According to r2SCAN, a V_{Co}× center in Zn2Co2Ir2TiHf [P-4m2] (32-atom supercell, referenced to the pure elements) has a formation energy of 1.0 eV.

At the PBEsol level, a Pd_{Ca}× center in GaCuPdCa [R3m] (32-atom supercell, referenced to the pure elements) shows a formation energy of 2.1 eV.

According to r2SCAN, a neutral Zn-on-Mg antisite (site 2 of 2) in MgZnO2 [P-421m] (32-atom cell, from the pure elements) has a formation energy of 2.4 eV.

At the PET-OMat-S (machine-learned potential) level, an Ar_{i}× center in Cu3SrO4 [P4/mmm] (32-atom supercell, referenced to the pure elements) shows a formation energy of 2.5 eV.

At the BLYP level, a Pd_{Bi}× center in Bi2AgPd9 [P4/mmm] (24-atom supercell, referenced to the pure elements) (remark: doubtful: it includes the strain energy of another functional's geometry) shows a formation energy of 0.0 eV.

At the revTPSS level, a V_{Al}× center (site 2 of 3) in Al5InP6 [C222] (24-atom supercell, referenced to the pure elements) (remark: doubtful: it includes the strain energy of another functional's geometry) shows a formation energy of 3.9 eV.

At the HSE06 level, a V_{In}× center (next to 3 As and 1 P) in Ga2In2PAs3 [Pm] (32-atom supercell, referenced to the pure elements) (remark: doubtful: it includes the strain energy of another functional's geometry) shows a formation energy of 4.2 eV.

At the r2SCAN+SOC level, a neutral Ir vacancy in SrIr4Zn8 [C2/m] (26-atom cell, from the pure elements) (remark: doubtful: it includes the strain energy of another functional's geometry) shows a formation energy of 1.5 eV.

According to PBEsol, a V_{P}× center in Ag6BaP2 [P4/mmm] (36-atom supercell, referenced to the pure elements) has a formation energy of 0.9 eV.

At the MS-PBEl level, a V_{Ga}× center in GaTiF5 [C2/c] (28-atom supercell, referenced to the pure elements) (remark: doubtful: it includes the strain energy of another functional's geometry) shows a formation energy of 0.7 eV.

According to r2SCAN-L, a V_{In}× center (site 3 of 4) in AlGa2In4As7 [R3m] (56-atom supercell, referenced to the pure elements) (remark: doubtful: it includes the strain energy of another functional's geometry) has a formation energy of 2.9 eV.

According to HSE06, a Pd_{Pt}× center in CuPdPt2Sc4 [R-3m] (32-atom supercell, referenced to the pure elements) (remark: doubtful: it includes the strain energy of another functional's geometry) has a formation energy of 0.8 eV.

At the PET-OMat-S+D3(BJ) (machine-learned potential) level, a Cu_{i}× center in MgNa4Si2Se6 [C2] (26-atom supercell, referenced to the pure elements) shows a formation energy of 1.5 eV.

At the r2SCAN+rVV10+SOC level, a neutral Al-on-Zr antisite (site 2 of 5) in ScZr12Al3 [P4/mmm] (32-atom cell, from the pure elements) (remark: doubtful: it includes the strain energy of another functional's geometry) shows a formation energy of -0.5 eV.

At the r2SCAN+rVV10 level, a Ti_{Li}× center in Ti3LiO6 [R3] (40-atom supercell, referenced to the pure elements) (remark: doubtful: it includes the strain energy of another functional's geometry) shows a formation energy of -0.1 eV.

At the PBEsol level, a Ni_{i}× center in InAuNi2Sb [P3m1] (45-atom supercell, referenced to the pure elements) shows a formation energy of 0.1 eV.

At the PBEsol level, a V_{Te}× center (site 1 of 2) in Pb8S3SeTe4 [R-3m] (32-atom supercell, referenced to the pure elements) shows a formation energy of 1.9 eV.

According to LAK, a neutral S vacancy (next to 2 Hf and 1 Mo) in SnHf2MoS8 [C2/m] (24-atom cell, from the pure elements) (remark: doubtful: it includes the strain energy of another functional's geometry) has a formation energy of 1.9 eV.

According to HSE06, a Ni_{Al}× center in Al4Cu2Ni [I4/mmm] (28-atom supercell, referenced to the pure elements) (remark: doubtful: it includes the strain energy of another functional's geometry) has a formation energy of 0.3 eV.

At the LDA level, a V_{Sn}× center in SnClBr [Pnma] (24-atom supercell, referenced to the pure elements) shows a formation energy of 2.9 eV.

At the MACE-MPA-0 (machine-learned potential) level, a neutral O interstitial in Sr2TiGaO6 [Fm-3m] (30-atom cell, from the pure elements) shows a formation energy of 1.4 eV.

At the HSE06 level, a Se_{S}× center (site 3 of 5) in Pb7S5SeTe [Cm] (42-atom supercell, referenced to the pure elements) shows a formation energy of -0.1 eV.

According to BEEF-vdW, a Sn_{i}× center in Sn5GaMn6Zr [P-6m2] (39-atom supercell, referenced to the pure elements) (remark: doubtful: it includes the strain energy of another functional's geometry) has a formation energy of 2.5 eV.

According to PBEsol, a neutral In-on-Au antisite (site 2 of 2) in Au4InSb [P2/c] (24-atom cell, from the pure elements) has a formation energy of 0.1 eV.

According to PBEsol, a N_{i}× center in MgBa2SbO6 [Fm-3m] (30-atom supercell, referenced to the pure elements) has a formation energy of 0.8 eV.

At the MACE-MPA-0 (machine-learned potential) level, a neutral Ni vacancy in Rh2NiGa3 [P4/mmm] (24-atom cell, from the pure elements) shows a formation energy of 0.5 eV.

According to HSE06, a V_{Ba}× center in HgBaNaSb [F-43m] (32-atom supercell, referenced to the pure elements) (remark: doubtful: it includes the strain energy of another functional's geometry) has a formation energy of 3.1 eV.

At the r2SCAN level, a V_{Bi}× center in Bi2Pd9Pt [P4/mmm] (24-atom supercell, referenced to the pure elements) shows a formation energy of 2.5 eV.

At the r2SCAN+rVV10 level, a V_{I}× center in paraelectric SbSI (24-atom supercell, referenced to the pure elements) shows a formation energy of 2.4 eV.

According to PBEsol, a F_{i}× center in GaBaNaF6 [P312] (27-atom supercell, referenced to the pure elements) has a formation energy of 0.5 eV.

At the PBEsol level, a neutral Ge-on-C antisite (site 2 of 2) in Ge3Si2C3 [Fmm2] (40-atom cell, from the pure elements) shows a formation energy of 0.2 eV.

At the r2SCAN+SOC level, a Ge_{i}× center in GaAg2SrGe [I4mm] (25-atom supercell, referenced to the pure elements) (remark: doubtful: it includes the strain energy of another functional's geometry) shows a formation energy of 1.8 eV.